Simulation summary

With r²SCAN+U and HSE06, we obtain for MgNiF5 (#15) an electronic permittivity of 2.43, an ionic permittivity of 5.12, a refractive index of 1.56, a birefringence of 0.076, a reflectance below the gap of 0.048 and an electronic polarisability of 6.19 Å³ per formula unit.
Calculations on Hg2GeSiAs4 (#82) (at 600 K) with r²SCAN+rVV10 yield a lattice thermal conductivity of 0.49 W/(m K), an isotopically pure lattice thermal conductivity of 0.49 W/(m K), a lattice thermal conductivity in 100 nm grains of 0.43 W/(m K), a lattice thermal diffusivity of 0.29 mm²/s, an isochoric heat capacity of 1.67 MJ/(m³ K) and a heat capacity weighted anharmonic linewidth percent of frequency of 7.0.
Calculations on electrons in alpha-Mg3Bi2 (P-3m1) with r²SCAN with spin–orbit coupling (remark: The undoped crystal's own electrons and holes change the coefficient by 10 μV/K or more up to 10²⁰ per cm³ at 300 K, up to 10²⁰ at 600 K and up to 10²⁰ at 900 K, and the second set's often at heavier doping and lower temperature too. Those values hang on the overlap, and on giving electrons and holes the same relaxation time. r2SCAN can close a real gap. HSE06 gives these bands no gap) yield a highest power factor over relaxation time (with a coefficient of at least 100 microvolt per K, 900 K) of 67 ×10¹⁰ W/(m K² s).
With HSE06 with spin–orbit coupling, we obtain for electrons in Sr3MgTa2O9 (P-3m1) a Seebeck coefficient at 900 K (doping 1e+18 per cm³) of -664 μV/K, a Seebeck coefficient at 900 K (doping 1e+19 per cm³) of -467 μV/K, a Seebeck coefficient at 900 K (doping 1e+20 per cm³) of -282 μV/K and a Seebeck coefficient at 900 K (doping 1e+21 per cm³) of -141 μV/K.